We ran DFT-r2SCAN on triclinic Gd$_8$Sc$_8$W$_7$TeO$_{48}$ (space group P1) and found that its mass density is 7.07 g cm⁻³, its energy relative to the most stable decomposition products is 31 meV atom⁻¹ and its E$_{coh}$ is 6.75 eV atom⁻¹. When orthorhombic PdBi (space group Cmcm) is calculated with r2SCAN+rVV10, the mass density is 12.39 g cm⁻³, the E$_{coh}$ is 3.77 eV atom⁻¹ and the DOS at E$_F$ is 0.425 per eV per atom. Experiment gives PdBi (sobolevskite, P63/mmc) a density of 11.88 g/cm³ (X-ray density).